r2SCAN run on TiIn3Y3S8 [R-3m], Ti_In⁰, 30-atom simulation cell finished: mean outward NN displacement Δr around the defect = -0.306 angstrom, largest displacement of a host atom = 0.381 angstrom
r2SCAN run on Pt6AuIn [P4/mmm], neutral Pt-on-Au antisite, 32-atom cell finished: mean outward NN displacement Δr around the defect = -0.022 angstrom, largest displacement of a host atom = 0.024 angstrom